First-principles data

EAM (force field) predicts that Fe2Pd8Ni (C2/m) (remark: without LO-TO splitting) has a highest zone-center phonon of 220 cm-1. r2SCAN gives ZrTi2N (Cmmm) (remark: without LO-TO splitting) a highest zone-center phonon of 628 cm-1. PET-MAD-S 1.6+D3(BJ) (machine-learned potential) gives C2Cl4N3P (Cmcm) (at a pressure of 2 GPa) (remark: without LO-TO splitting) a highest zone-center phonon of 1536 cm-1. Stillinger-Weber (force field) predicts that Cd4Hg2S5Se (P3m1) (remark: without LO-TO splitting) has a highest zone-center phonon of 378 cm-1. PBEsol gives LuMoO4 (I41/amd) (remark: without LO-TO splitting) a highest zone-center phonon of 878 cm-1. PET-MAD-S 1.6 (machine-learned potential) gives Ag5SbS4 (C2/m) (remark: without LO-TO splitting) a highest zone-center phonon of 282 cm-1. r2SCAN predicts that CeV2 (P6/mmm) (remark: without LO-TO splitting) has a highest zone-center phonon of 204 cm-1. PET-OMat-S+D3(BJ) (machine-learned potential) predicts that Ba3As2P (P-62m) (remark: without LO-TO splitting) has a highest zone-center phonon of 409 cm-1. EAM (force field) gives Co5Pd3 (R3m) (remark: without LO-TO splitting) a highest zone-center phonon of 301 cm-1. SevenNet-l3i5 (machine-learned potential) predicts that Mo3V2 (P4/mmm) (remark: without LO-TO splitting) has a highest zone-center phonon of 237 cm-1. PBEsol predicts that CsKSe (P4/nmm) (remark: without LO-TO splitting) has a highest zone-center phonon of 147 cm-1. MACE-MPA-0 (machine-learned potential) gives Mg2Al2MnS6 (C2/m) (remark: without LO-TO splitting) a highest zone-center phonon of 367 cm-1. rVV10 gives C4Te6 (P21/c) (at a pressure of 4 GPa) (remark: without LO-TO splitting) a highest zone-center phonon of 1396 cm-1. r2SCAN gives Ni3Tl2SeS (R3m) (remark: without LO-TO splitting) a highest zone-center phonon of 385 cm-1. MACE-MPA-0 (machine-learned potential) gives Ti4Si3O (Cmmm) (remark: without LO-TO splitting) a highest zone-center phonon of 399 cm-1. PET-MAD-S 1.6+D3(BJ) (machine-learned potential) predicts that ordered Mg0.25Hg0.5Zn0.25Te (P-4m2) (remark: without LO-TO splitting) has a highest zone-center phonon of 281 cm-1. r2SCAN predicts that Ba2BiPO6 (Fm-3m) (remark: without LO-TO splitting) has a highest zone-center phonon of 740 cm-1. SevenNet-l3i5+D3(BJ) (machine-learned potential) predicts that ordered Cd0.25Hg0.25Zn0.5Te (Pm) (remark: without LO-TO splitting) has a highest zone-center phonon of 185 cm-1. rVV10 gives C10H4I2N4S4 (P21/c) (remark: without LO-TO splitting) a highest zone-center phonon of 3126 cm-1. PET-OMat-S (machine-learned potential) predicts that HfWB2 (Amm2) (remark: without LO-TO splitting) has a highest zone-center phonon of 603 cm-1. PET-OMAD-S+D3(BJ) (machine-learned potential) predicts that LuInS3 (Cmc21) (remark: without LO-TO splitting) has a highest zone-center phonon of 355 cm-1. r2SCAN predicts that Ru3Ge (Fm-3m) (remark: doubtful; without LO-TO splitting) has a highest zone-center phonon of 185 cm-1. SevenNet-l3i5 (machine-learned potential) gives Mn3Pt2PdNi6 (Pmm2) (remark: without LO-TO splitting) a highest zone-center phonon of 256 cm-1. PET-MAD-S 1.6 (machine-learned potential) gives Ca2LuAgTe4 (P2/m) (remark: without LO-TO splitting) a highest zone-center phonon of 207 cm-1. PBEsol gives Pt5Cu7 (Cmmm) (remark: without LO-TO splitting) a highest zone-center phonon of 226 cm-1. rVV10 predicts that SnH7N3O3 (P21/c) (remark: without LO-TO splitting) has a highest zone-center phonon of 3372 cm-1. SevenNet-l3i5 (machine-learned potential) gives CaMnPH (P63mc) (remark: not the ground state; without LO-TO splitting) a highest zone-center phonon of 1500 cm-1. rVV10 predicts that V5CrFe4 (P4/mmm) (remark: doubtful; without LO-TO splitting) has a highest zone-center phonon of 328 cm-1. PET-MAD-S 1.6 (machine-learned potential) gives CaMg5GaSn (C2/c) (remark: without LO-TO splitting) a highest zone-center phonon of 293 cm-1. PBEsol predicts that V2NbGa2 (P4/mbm) (remark: without LO-TO splitting) has a highest zone-center phonon of 349 cm-1. PBEsol gives CaCd2O3 (Cmmm) (remark: without LO-TO splitting) a highest zone-center phonon of 627 cm-1. PBEsol gives Ge6SnSSe6 (R3m) (remark: without LO-TO splitting) a highest zone-center phonon of 236 cm-1.